First-principles data

When a Zn atom (with a share of the trapped electrons; neighbours O at 1.97, 1.98 and 1.99 Å; nearest metal In at 2.58 Å; 1.99 Å from the defect) at an O vacancy (charge 0; the missing O was bonded to 1 In, 1 Ga and 1 Zn; nearest metals In at 1.7 Å, Zn at 2.0 Å, Ga at 2.1 Å, Zn at 2.8 Å and Ga at 3.1 Å) in InGaZnO4 (amorphous, quench rate = 3 K/ps) is calculated with LAK ΔSCF on r2SCAN geometries (remark: not checked against measurements; a learned potential made the glass; it may ionize in a larger cell), the core-level Zn 2p binding-energy shift (relative to its element's mean in the defect-free film) is -0.40 eV.